DFT results

[DFT-LDA] ordered WSe₁.₇₅Te₀.₂₅ (#156), neutral native Te interstitial (Teᵢ), 36-atom cell, chemical potentials of the pure elements (remark: doubtful: it includes the strain energy of another functional's geometry): defect formation energy = 2.53 eV
[SevenNet-l3i5+D3(BJ) (machine-learned potential)] ordered Ga₀.₂₅Sc₀.₇₅N (#215), neutral F at an interstitial site (Fᵢ), 32-atom cell, chemical potentials of the pure elements: defect formation energy = -2.25 eV
[DFT (PBE)] Mg₂CdZnO₄ (#156), neutral vacant O site (VO) (next to 3 Cd and 1 Mg), 32-atom cell, chemical potentials of the pure elements: defect formation energy = 2.08 eV
[r2SCAN meta-GGA] ZrNbCN (#160), neutral Zr antisite on the Nb site (ZrNb), 28-atom cell, chemical potentials of the pure elements: defect formation energy = -1.11 eV
[r2SCAN meta-GGA] hexagonal sodium antimonide, neutral vacant Sb site (VSb), sodium-rich, 24 atoms/cell: defect formation energy = 1.13 eV
[DFT (PBEsol)] ordered Mg₀.₅Zn₀.₅O (#156), neutral vacant O site (VO) (next to 1 Mg and 3 Zn), 36-atom cell, chemical potentials of the pure elements: defect formation energy = 4.30 eV
[DFT (PBEsol)] ZnCdC₂O₆ (#148), neutral vacant O site (VO), 40-atom cell, chemical potentials of the pure elements: defect formation energy = 4.38 eV
[MACE-MPA-0 (machine-learned potential)] ordered AlP₀.₅As₀.₅ (#160), neutral vacant Al site (VAl) (next to 1 As and 3 P), 52-atom cell, chemical potentials of the pure elements: defect formation energy = 3.59 eV
[DFT (PBEsol)] LaPdCu₄ (#160), neutral vacant Cu site (VCu) (11-fold site), 24-atom cell, chemical potentials of the pure elements: defect formation energy = 0.85 eV
[DFT (PBE)] ordered Ga₀.₅Al₀.₅N (#156), neutral native Ga interstitial (Gaᵢ), 32-atom cell, chemical potentials of the pure elements (remark: doubtful: it includes the strain energy of another functional's geometry): defect formation energy = 10.13 eV
[PET-OMat-S (machine-learned potential)] 3C-silicon carbide (#216), neutral vacant Si site (VSi), silicon-rich, 54 atoms/cell: defect formation energy = 7.61 eV
[PET-OMat-S (machine-learned potential)] ordered Hf₀.₅Ti₀.₅W₂ (#216), neutral vacant Ti site (VTi), 24-atom cell, chemical potentials of the pure elements: defect formation energy = 4.89 eV
[DFT (PBEsol)] TiNbCuAl₅ (#123), neutral Nb antisite on the Ti site (NbTi), 32-atom cell, chemical potentials of the pure elements: defect formation energy = 0.02 eV
[DFT (PBE)] HfMoSe3Te (P3m1), neutral Te-on-Mo antisite, 24-atom cell, from the pure elements (remark: doubtful: it includes the strain energy of another functional's geometry): defect formation energy = 4.19 eV
[DFT (PBEsol)] YVO4 (I41/amd), neutral Y vacancy, 36-atom cell, from the pure elements: defect formation energy = 15.93 eV
[DFT (PBE)] GaGeTe (gallium germanium telluride), neutral Te antisite on the Ge site (TeGe) in a sheet, 24-atom cell, chemical potentials of the pure elements: defect formation energy = 1.33 eV
[DFT (PBEsol)] HfTi₂ (#164), neutral Ti antisite on the Hf site (TiHf), titanium-rich, 24 atoms/cell: defect formation energy = 0.06 eV
[PET-OMat-S (machine-learned potential)] Ni3IrSi4 (Pm), neutral Ir-on-Ni antisite (site 2 of 3), 32-atom cell, from the pure elements: defect formation energy = -0.43 eV
[SevenNet-l3i5 (machine-learned potential)] chalcopyrite copper aluminium diselenide, neutral native Cu interstitial (Cuᵢ), 32-atom cell, chemical potentials of the pure elements: defect formation energy = 1.35 eV
[MACE-MPA-0 (machine-learned potential)] ordered Ta₀.₂₅Nb₀.₇₅Sb (#25), neutral Sb antisite on the Ta site (SbTa), 32-atom cell, chemical potentials of the pure elements: defect formation energy = 1.58 eV
[DFT-LDA] B1 hafnium mononitride, neutral vacant N site (VN), nitrogen-rich, 32 atoms/cell: defect formation energy = 4.07 eV
[r2SCAN+rVV10] PdAu (#166), neutral Pd antisite on the Au site (PdAu), gold-rich, 32 atoms/cell (remark: doubtful: it includes the strain energy of another functional's geometry): defect formation energy = 0.28 eV
[r2SCAN meta-GGA] Ga₃Al₃PSb₅ (#156), neutral vacant Al site (VAl) (site 1 of 3), 36-atom cell, chemical potentials of the pure elements (remark: doubtful: it includes the strain energy of another functional's geometry): defect formation energy = 3.38 eV
[DFT-LDA] gray selenium (Se), neutral N at an interstitial site (Nᵢ), 27-atom cell, chemical potentials of the pure elements (remark: doubtful: it includes the strain energy of another functional's geometry): defect formation energy = 2.48 eV